Y4AuCSb (space group Cmcm)
functional: DFT (r2SCAN)
real dielectric function ε1(633 nm): 6.1
absorptive part ε2 of the complex permittivity for 633 nm light: 12

SrIrPdAl2 (space group P4/nmm)
functional: DFT (r2SCAN)
real dielectric function ε1(633 nm): -6.5
absorptive part ε2 of the complex permittivity for 633 nm light: 15

ScPd6Cu (space group Fm-3m)
functional: DFT (r2SCAN)
real dielectric function ε1(633 nm): -0.16
absorptive part ε2 of the complex permittivity for 633 nm light: 20

SrCu10In (space group Pmmm)
functional: DFT (r2SCAN)
real dielectric function ε1(633 nm): -12
absorptive part ε2 of the complex permittivity for 633 nm light: 13